Formula; Symmetry; Case; Functional; Remark; Result
La5Pd2Al; Fmmm; In substituting for Al, 1 in 4; r²SCAN; -; density of states within about 0.4 eV of the Fermi level 1.079 states/eV per atom
Zr6CrN7; R-3m; -; r²SCAN; -; "lattice constant a 3.210 Å; lattice constant c 54.55 Å"
CsNaTlBi; R3m; neutral Na interstitial, 32-atom cell; HSE; -; "theoretical widest gap near the Fermi level 0.704 eV; theoretical gap between filled and empty levels 0.000 eV"
ZrTaSe₄; P3̄m1, no. 164; S_Se center (next to 3 Ta), site fraction 1/16; rVV10; -; density of states within about 0.4 eV of the Fermi level 0.401 states/eV per atom
GaAl₄N₅; I4/m, no. 87; -; GGA-PBEsol; -; "shear modulus (Hill average) 207.4 GPa; Young's modulus (Hill average) 490.5 GPa; elastic constant C11 483.4 GPa; elastic constant C12 114.9 GPa; elastic constant C13 172.6 GPa"
Cs₂Pt₃S₄; Fmmm, no. 69; -; HSE; -; theoretical band gap 2.68 eV
NbAu₂; P6/mmm, no. 191; -; AM05; -; density of states within about 0.4 eV of the Fermi level 0.379 states/eV per atom
CoNiSn₄; R3̄m, no. 166; -; HISS; -; theoretical band gap 0.00 eV
InMnI₃; -; (110)-cut slab, ca. 8 Å thick, in the ordered crystal's own setting, outermost I sites occupied by Br; GGA-PBEsol; -; electron affinity 4.38 eV
BaAg₃Sb₂ (110) surface; C2/m, no. 12; thickness t = 13.2 Å; MACE-MPA-0 (machine-learned potential); -; surface energy 0.51 J/m²
Ba₄AgGe; C2/c, no. 15; neutral Ge_Ag center, 24-atom simulation cell; r²SCAN; doubtful: the average over energy may be far from the value at the Fermi level itself, and can even change the other way; density of states within about 0.4 eV of the Fermi level 0.761 states/eV per atom
Pt2Ge; P31m; W substituting for Pt (11-fold site), 1 in 18; r²SCAN; -; density of states within about 0.4 eV of the Fermi level 0.312 states/eV per atom
Cd₂SnS₂Se; P3m1, no. 156; neutral Se_S center (next to 6 Cd), 24-atom simulation cell; r²SCAN; -; "mean outward shift of the defect site's first shell of neighbours 0.046 Å; largest shift of a host atom 0.051 Å"
Cs₂SeF₂Cl₄; I4/mmm, no. 139; neutral v_Cs center, 36-atom simulation cell; r²SCAN; -; "theoretical widest gap near the Fermi level 2.853 eV; theoretical gap between filled and empty levels 0.000 eV"
Ga₃TeSeS; Cm, no. 8; -; rVV10; -; bulk modulus 29 GPa
Sn4PtS2Se8; P3m1; neutral Se vacancy (site 7 of 8), 45-atom cell, from the pure elements; rVV10; -; formation energy 0.91 eV